At the PBEsol on HSE06 geometries level, the (Y_Hf + Cu_i) complex in monoclinic hafnium dioxide (P21/c) (charge -1, spin 1/2, about C1 symmetry, nucleus: Y with 7 O at 2.17 to 2.33 Å, part of the defect, 3.39 Å from the atom with the most spin) (remark: this charge is never the stable one) shows a Voronoi spin population of the atom of 0.000 electrons.

According to HSE06, the (Y_Hf + Y_Zr) complex in hafnium zirconate (Pc) (polar orthorhombic phase, Hf and Zr in alternate (001) planes, charge -1, spin 1/2, about C1 symmetry, nucleus: Y with 7 O at 2.20 to 2.34 Å, part of the defect, 3.9 Å from the atom with the most spin) (remark: this charge is never the stable one) has a Voronoi spin population of the atom of -0.001 electrons.

At the r²SCAN on HSE06 geometries level, the point defect Au_Si in 4H-carborundum (P63mc) (4H polytype, charge -1, spin 1, on the hexagonal site of Si, about Cs symmetry, nucleus: Si with 4 C at 1.83 to 1.89 Å, 3.16 Å from the atom with the most spin, mean of 2 alike) (remark: the ground state is unsure) shows a Voronoi spin population of the atom of 0.002 electrons.

At the DD-PBE0 on HSE06 geometries level, the (Au_Si + Ga_Si) complex in diamond cubic elemental silicon (Fd-3m) (charge -1, spin 1/2, about Cs symmetry, nucleus: Si with 4 Si at 2.36 Å, 3.83 Å from the atom with the most spin, mean of 2 alike) shows a Voronoi spin population of the atom of 0.032 electrons.

At the HSE06 level, the (F_O + Vac_La) complex in hexagonal lanthanum(III) oxide (charge -3, spin 1/2, on the O site with 4 La at a mean 2.39 Å, about Cs symmetry, nucleus: La with 7 O at 2.32 to 2.72 Å, 6.75 Å from the atom with the most spin) shows a Voronoi spin population of the atom of 0.005 electrons, an atomic d spin population ρd (PAW sphere) of 0.003 electrons and an atomic f spin population ρf (PAW sphere) of 0.001 electrons.

According to HSE06, the (La_Zr + N_O) complex in monoclinic zirconium oxide (charge +3, spin 1/2, on the O site with 3 Zr at a mean 2.09 Å, about C1 symmetry, nucleus: Zr with 7 O at 2.02 to 2.30 Å and 1 N at 2.58 Å, 2.58 Å from the atom with the most spin) has a Voronoi spin population of the atom of 0.002 electrons and a PAW-sphere s spin population of the atom of 0.001 electrons.

At the DD-PBE0 on HSE06 geometries level, Ti on Hf's site next to Y on Hf's site in HfSiO4 (I41/amd) (charge 0, spin 1/2, about C1 symmetry, nucleus: Hf with 8 O at 2.08 to 2.69 Å, 4.74 Å from the atom with the most spin) shows a Voronoi spin population of the atom of 0.001 electrons.

At the DD-PBE0 on HSE06 geometries level, vanadium in an interstitial position in germanium-I (at the measured lattice, charge +1, spin 2, about Td symmetry, nucleus: Ge with 4 Ge at 2.45 Å, 6.33 Å from the atom with the most spin, mean of 24 alike) (remark: a mean over unlike nuclei or directions) shows a Voronoi spin population of the atom of 0.004 electrons.

At the PBEsol on HSE06 geometries level, the (Zr_Al + Vac_Al) complex in w-aluminium nitride (charge -1, spin 1/2, about C1 symmetry, nucleus: Al with 4 N at 1.87 to 1.90 Å, 1.87 Å from the atom with the most spin) shows a Voronoi spin population of the atom of 0.001 electrons.

At the DD-PBE0 on HSE06 geometries level, C on O's site next to La on Al's site in α-Al2O3 (R-3c) (charge +1, spin 1/2, about C1 symmetry, nucleus: Al with 6 O at 1.83 to 2.03 Å, 2.53 Å from the atom with the most spin) (remark: this charge is never the stable one) shows a Voronoi spin population of the atom of 0.005 electrons.

According to DD-PBE0 on HSE06 geometries, the point defect Y_Zr in zircon (ZrSiO4) (charge 0, spin 1/2, about C1 symmetry, nucleus: Si with 4 O at 1.60 to 1.66 Å, 1.66 Å from the atom with the most spin) (remark: the defect's images may have set the spin's place) has a Voronoi spin population of the atom of -0.008 electrons.

At the HSE06 level, the (N_O + Zn_Sn) complex in rutile tin(IV) oxide (charge 0, spin 1/2, about C1 symmetry, nucleus: Sn with 6 O at 2.02 to 2.27 Å, 3.12 Å from the atom with the most spin) shows a Voronoi spin population of the atom of 0.011 electrons, a PAW-sphere s spin population of the atom of 0.005 electrons, a Np↑ − Np↓ in the atom's PAW sphere of 0.006 electrons, an atomic d spin population ρd (PAW sphere) of 0.005 electrons and an atomic f spin population ρf (PAW sphere) of 0.001 electrons.

At the HSE06 level, the (F_O + O_N) complex in disilicon dinitride oxide (Cmc21) (charge +1, spin 1/2, about C1 symmetry, nucleus: F with 1 Si at 1.66 Å, part of the defect, 2.15 Å from the atom with the most spin) (remark: this charge is never the stable one) shows a Voronoi spin population of the atom of 0.122 electrons, a PAW-sphere s spin population of the atom of 0.010 electrons and a Np↑ − Np↓ in the atom's PAW sphere of 0.057 electrons.

According to DD-PBE0 on HSE06 geometries, interstitial Mn in zinc-blende SiGe (F-43m) (an ordered alloy, charge 0, spin 3/2, about C3v symmetry, nucleus: Si with 4 Ge at 2.38 to 2.43 Å and 1 Mn at 2.53 Å, 2.53 Å from the atom with the most spin) (remark: the ground state is unsure) has a Voronoi spin population of the atom of 0.032 electrons.

At the PBEsol on HSE06 geometries level, Al on Y's site next to interstitial H in cubic Y2O3 (Ia-3) (charge +2, spin 1/2, on the Y site with 6 O at a mean 2.28 Å, about C1 symmetry, nucleus: Y with 6 O at 2.23 to 2.37 Å, 2.25 Å from the atom with the most spin) shows a Voronoi spin population of the atom of -0.011 electrons.